Simulation summary

crystal & space group & functional & bulk modulus K [GPa] \\
\hline
Fe2VO5 & Cc & r²SCAN+U & 197 \\
YFe4Si2 & Pnnm & r2SCAN & 135 \\
Y4RuPt6Ge6 & Im-3m & r2SCAN & 149 \\
SrVO3 & P63/mmc & r2SCAN & 171 \\